Simulation summary

reaction Rh(cyclo[CH2CHCHCHCHCH])(EtCp)* → Rh(EtCp)* + cyclo[CH2CHCHCHCHCH]* on Rh(211); rev-vdW-DF2; length of the breaking Rh-C bond in the transition state: 3.18 Å; ν‡ (magnitude of the imaginary frequency, fixed slab): 92 1/cm; q_ads(TS), net Bader charge: -0.19 e; zero-point energy contribution to the forward activation barrier: -0.01 eV